Calculated properties

compound & case & theory & remark & ΔH(298 K) relative to separated reactants [kJ/mol] \\
\hline
post-reactive complex for MoO$_2$I$_2$ + Zn(C$_2$H$_5$)$_2$ → MoO$_2$(C$_2$H$_5$)I + Zn(C$_2$H$_5$)I (ligand exchange, gas phase) & multiplicity = 1 & PW6B95-D3(BJ)//ωB97X-D3(BJ) & not checked against measurements & -103.7 \\